At the SevenNet-l3i5 (machine-learned potential) level, Y2ScInN4 (R-3m) shows a lowest Γ-point phonon frequency excluding acoustic modes (imaginary reported as negative) of 93.35 1/cm.
According to DFT (r2SCAN), GeSi<sub>3</sub> (No. 51) has a lattice parameter a of 3.882 Å, a b lattice parameter of 3.886 Å and a c-axis length of 10.97 Å.
At the MACE-MPA-0 (machine-learned potential) level, Cl<sub>4</sub>H<sub>2</sub>Mg<sub>3</sub> (No. 139) (remark: without LO-TO splitting) shows a highest-frequency Γ mode without LO–TO splitting of 1636 1/cm.
At the DFT-PBEsol level, the (11-20) surface of ScZnAlO4 (R3m) (8.1 Å film) shows a ⟨d<sub>NN</sub>⟩ of 1.908 Å, a geometric slab thickness excluding atomic radii of 6.933 Å and a shortest nearest-neighbor distance of 1.816 Å.